* hydroxylated α-cristobalite SiO₂(101) (single silanols, 4.9 OH/nm²), band of the O-C stretch of CH3 bonded to O (the lower in wavenumber of 2 such; one mode per cell) at the reacting site after the step O-Hf(OMe)3* → O-HfH(OMe)2* + H2C=O (earlier: Hf(OMe)4 monomer binds at O-H and loses OMe as MeOH), A_cell = 1.6 nm²: r2SCAN+rVV10 (remark: not checked against measurements; the product may have lower forms) out-of-plane IR intensity per cell 2.2 km/mol